DFT results

We ran ωB97X-D3(BJ) on gaseous [(AlH3)2]⁺ (doublet, cation of: aluminium trihydride dimer) and found that its zero-point energy is 1.157 eV, its lowest harmonic vibrational frequency is 264 1/cm and its max. harmonic vib. freq. is 2056 1/cm.
When gaseous TiF3(NMe2)⁻ (doublet, anion of: (dimethylamido)trifluorotitanium) is calculated with ωB97X-D3(BJ), the zero-point energy is 2.344 eV.
We ran ωB97X-D3(BJ) on gaseous MoCpH (name: (cyclopentadienyl)hydridomolybdenum) (remark: a ground state's spin is unsure) and found that its zero-point energy is 2.412 eV.
When gaseous MoO2(acac) (name: (acetylacetonato)dioxomolybdenum) is calculated with ωB97X-D3(BJ), the zero-point energy is 3.266 eV.
When gaseous Mo(OH)2⁻ (quartet, anion of: dihydroxomolybdenum) is calculated with ωB97X-D3(BJ), the zero-point energy is 0.675 eV, the lowest harmonic vibrational frequency is 87 1/cm and the max. harmonic vib. freq. is 3831 1/cm.
We ran ωB97X-D3(BJ) on gaseous GeF(OH)2⁻ (singlet, anion of: fluorodihydroxogermanium) and found that its zero-point energy is 0.767 eV, its lowest harmonic vibrational frequency is 151 1/cm and its max. harmonic vib. freq. is 3862 1/cm.
When gaseous Hf(SiCl3)Cl3⁻ (doublet, anion of: trichloro(trichlorosilyl)hafnium) is calculated with ωB97X-D3(BJ), the zero-point energy is 0.235 eV, the lowest harmonic vibrational frequency is 18 1/cm and the max. harmonic vib. freq. is 521 1/cm.
We ran ωB97X-D3(BJ) on gaseous Ir(thd)(CO)2⁻ (doublet, anion of: dicarbonyl(2,2,6,6-tetramethyl-3,5-heptanedionato)iridium) and found that its zero-point energy is 8.125 eV.
We ran ωB97X-D3(BJ) on gaseous MoOF⁺ (triplet, cation of: fluorooxomolybdenum) and found that its zero-point energy is 0.130 eV.
When gaseous RuCl2(NH2)⁺ (triplet, cation of: amidodichlororuthenium) is calculated with ωB97X-D3(BJ), the zero-point energy is 0.799 eV, the lowest harmonic vibrational frequency is 61 1/cm and the max. harmonic vib. freq. is 3580 1/cm.
When gaseous c-C5HF7⁺ (doublet, cation of: 1,3,3,4,4,5,5-heptafluorocyclopentene) is calculated with ωB97X-D3(BJ), the zero-point energy is 1.665 eV.
We ran ωB97X-D3(BJ) on gaseous LuBr2 (name: lutetium dibromide) and found that its zero-point energy is 0.032 eV.
We ran ωB97X-D3(BJ) on gaseous WFCl⁻ (quartet, anion of: chlorofluorotungsten) (remark: a ground state's spin is unsure) and found that its zero-point energy is 0.066 eV.
We ran ωB97X-D3(BJ) on gaseous Ni(CO)(PH3)⁺ (doublet, cation of: carbonyl(phosphine)nickel) and found that its zero-point energy is 0.967 eV, its lowest harmonic vibrational frequency is 72 1/cm and its max. harmonic vib. freq. is 2549 1/cm.
We ran ωB97X-D3(BJ) on gaseous V(O)Me2⁺ (singlet, cation of: dimethyloxovanadium) and found that its zero-point energy is 2.016 eV.
We ran ωB97X-D3(BJ) on gaseous CHF3⁺ (doublet, cation of: trifluoromethane) and found that its zero-point energy is 0.493 eV, its lowest harmonic vibrational frequency is 518 1/cm and its max. harmonic vib. freq. is 1466 1/cm.
When gaseous FeI(CO)3⁺ (quintet, cation of: tricarbonyliodoiron) is calculated with ωB97X-D3(BJ) (remark: a ground state's spin is unsure), the zero-point energy is 0.618 eV, the lowest harmonic vibrational frequency is 35 1/cm and the max. harmonic vib. freq. is 2335 1/cm.
When gaseous BMe(OtBu)⁻ (singlet, anion of: (tert-butoxo)(methyl)boron) is calculated with ωB97X-D3(BJ), the zero-point energy is 4.454 eV.
We ran ωB97X-D3(BJ) on gaseous Ga(NH2) (name: amidogallium) and found that its zero-point energy is 0.634 eV.
When gaseous BMe2Cl⁺ (doublet, cation of: chlorodimethylborane) is calculated with ωB97X-D3(BJ), the zero-point energy is 2.052 eV.
When gaseous MoO(NMe2)⁺ (triplet, cation of: (dimethylamido)oxomolybdenum) is calculated with ωB97X-D3(BJ), the zero-point energy is 2.322 eV.
When gaseous 2-C4F8⁺ (doublet, cation of: (E)-octafluoro-2-butene) is calculated with ωB97X-D3(BJ), the zero-point energy is 1.284 eV.
We ran ωB97X-D3(BJ) on gaseous CF3O⁻ (singlet, anion of: trifluoromethoxy radical) and found that its zero-point energy is 0.424 eV, its lowest harmonic vibrational frequency is 409 1/cm and its max. harmonic vib. freq. is 1638 1/cm.
When gaseous SeCl(NCO)⁻ (doublet, anion of: chloro(isocyanato)selenium) is calculated with ωB97X-D3(BJ), the zero-point energy is 0.351 eV, the lowest harmonic vibrational frequency is 39 1/cm and the max. harmonic vib. freq. is 2294 1/cm.